Simulation summary

crystal, symmetry, system, theory, remark, result
cubic AlCuCoRu, "F4̄3m, cubic", -, PBEsol+DMFT, -, largest screened d-shell local moment in the paramagnetic phase 0.621 μB; maximum instantaneous local moment of a d shell 1.513 μB
hexagonal Pd₂YSb, "P6₃/mmc, hexagonal", "neutral missing Sb atom (v_Sb), 32-atom simulation cell, with respect to the elemental phases", SevenNet-l3i5 (machine-learned potential), -, defect formation energy 2.22 eV
tetragonal CoSr₂Ge₂O₇, "P4̄2₁m, tetragonal", -, GGA-PBEsol, doubtful, theoretical widest DOS gap near the Fermi level EF 0.757 eV
trigonal Zn₄Au₃Rh₂, "P3̄m1, trigonal", "(101̄0) facet, 7.4 Å thick film", vdW-DF3-opt1, doubtful, mean density of states in a window of roughly ±0.2 eV centred on EF 0.421 states/eV per atom
monoclinic Al₅Cu₄Co, "C2/m, monoclinic", "(100) facet, 5.0 Å thick film", r²SCAN, -, surface energy per unit area 1.77 J m-2
trigonal PtNaRbF₆, "P312, trigonal", "neutral Rb self-interstitial (Rbᵢ), 27-atom simulation cell, with respect to the elemental phases", LDA, doubtful: it includes the strain energy of another functional's geometry, defect formation energy -1.62 eV
monoclinic AgCuSc₂Ba₂Se₆, "Pm, monoclinic", -, HSE, -, atomic volume 25.6 Å^3/atom
monoclinic Pd₂Ca₅, "C2/c, monoclinic", "(001) facet, 11.3 Å thick film", r²SCAN-L, -, mean density of states in a window of roughly ±0.2 eV centred on EF 0.626 states/eV per atom
cubic Rb3Bi, Fm-3m, "(110) surface, 12.6 Å film", HSE, -, theoretical bandgap 0.33 eV
tetragonal NiWTi₂, "P4/mmm, tetragonal", "(110) facet, 10.9 Å thick film", GGA-PBEsol, -, mean density of states in a window of roughly ±0.2 eV centred on EF 1.174 states/eV per atom
rhombohedral OsFrF₆, "R3̄, rhombohedral", "(112̄0) facet, 8.1 Å thick film", GGA-PBEsol, -, E_vac − E_VBM 6.67 eV
hexagonal TeAsCl, "P6₃mc, hexagonal", "sheet, layer count 1", HISS, -, theoretical lowest direct bandgap 2.978 eV; hole eff. mass (directional harmonic avg.) 0.801 m₀